According to r2SCAN+rVV10 with HSE06 band edges, Se$_{\mathrm{i}}$ in orthorhombic Ga$_5$As$_3$Se$_3$ [Pmm2] (under the most favorable growth conditions for the defect) (remark: further charges may be stable) has a formation energy with the Fermi level at midgap of 1.86 eV.
According to r2SCAN with HSE06 band edges, Al on S's site in chalcopyrite CuAlS2 [I-42d] (in the growth that favours it most) has a formation energy with the Fermi level at midgap of 4.66 eV.
According to r2SCAN with HSE06 band edges, V$_{\mathrm{As}}$ in orthorhombic Ca$_5$Ga$_2$As$_6$ [Pbam] (Wyck. 4h, x/a = 0.02, y/b = 0.41, z/c = 0.5, allowed chemical potentials that minimize the defect's E$_f$) has a formation energy with the Fermi level at midgap of 0.90 eV.
According to r2SCAN with HSE06 band edges, Ag$_{\mathrm{Cd}}$ in monoclinic Ag$_4$CdSi$_2$S$_7$ [Cc] (under the most favorable growth conditions for the defect) (remark: further charges may be stable) has a formation energy with the Fermi level at midgap of -0.43 eV.
At the r2SCAN with HSE06 band edges level, Al$_{\mathrm{i}}$ in orthorhombic ScAlN$_2$ [Pmc2$_1$] (under the most favorable growth conditions for the defect) (remark: further charges may be stable) shows a formation energy with the Fermi level at midgap of 2.02 eV.
At the r2SCAN with HSE06 band edges level, Ga$_{\mathrm{S}}$ in orthorhombic CaGa$_2$S$_4$ (calcium gallium sulfide) [Fddd] (Wyck. 32h, x/a = 0.0, y/b = 0.34, z/c = 0.5, allowed chemical potentials that minimize the defect's E$_f$) (remark: further charges may be stable) shows a formation energy with the Fermi level at midgap of 2.81 eV.
According to r2SCAN with HSE06 band edges, Vac$_{\mathrm{V}}$ in monoclinic AlV$_3$O$_9$ [C2/c] (Wyckoff site 8f, x = 0.12, y = 0.1, z = 0.18, optimal growth conditions for forming this defect) (remark: further charges may be stable) has a formation energy with the Fermi level at midgap of 5.14 eV.
According to r2SCAN+rVV10 with HSE06 band edges, Ga$_{\mathrm{Al}}$ in cubic Ga$_7$AlSb$_8$ [F$\bar{4}$3m] (under the most favorable growth conditions for the defect) has a formation energy with the Fermi level at midgap of -0.05 eV.
According to r2SCAN+rVV10 with HSE06 band edges, N on S's site in Ga2TeS2 [I41md] (in the growth that favours it most) (remark: further charges may be stable) has a formation energy with the Fermi level at midgap of 1.50 eV.
At the r2SCAN with HSE06 band edges level, Se$_{\mathrm{P}}$ in tetragonal ZnP$_4$ (zinc tetraphosphide) [P4$_1$2$_1$2] (8b site (0.01, 0.9, 0.13), under growth conditions most favorable to the defect) (remark: further charges may be stable) shows a formation energy with the Fermi level at midgap of 1.08 eV.
According to r2SCAN+rVV10 with HSE06 band edges, Mg$_{\mathrm{In}}$ in monoclinic AgInTeSe [Cc] (under the most favorable growth conditions for the defect) has a formation energy with the Fermi level at midgap of 0.80 eV.
At the r2SCAN+rVV10 with HSE06 band edges level, V$_{\mathrm{La}}$ in orthorhombic La$_2$AuScTe$_5$ [Cmc2$_1$] (Wyckoff site 4a, (x, y, z) = (0, 0.12, 0.38), atomic chemical potentials minimizing the defect formation energy) shows a formation energy with the Fermi level at midgap of 0.45 eV.
According to r2SCAN with HSE06 band edges, C$_{\mathrm{Ge}}$ in orthorhombic dicalcium germanide (under the most favorable growth conditions for the defect) has a formation energy with the Fermi level at midgap of 1.70 eV.
At the r2SCAN with HSE06 band edges level, Cl$_{\mathrm{O}}$ in orthorhombic Ba(NO$_3$)Cl [Pnma] (position 8d, fractional coordinates 0.07, 0.55, 0.35, host decomposition products as chemical reservoirs) (remark: further charges may be stable) shows a formation energy with the Fermi level at midgap of 3.07 eV.
According to r2SCAN+rVV10 with HSE06 band edges, Te$_{\mathrm{W}}$ in hexagonal W$_3$Te$_2$Se$_4$ [P$\bar{6}$m2] (Wyckoff site 1a, (x, y, z) = (0, 0, 0), atomic chemical potentials minimizing the defect formation energy) (remark: further charges may be stable) has a formation energy with the Fermi level at midgap of 3.99 eV.
At the r2SCAN with HSE06 band edges level, interstitial H in Ba2Si5N8 [Pmn21] (in the growth that favours it most) shows a formation energy with the Fermi level at midgap of 1.64 eV.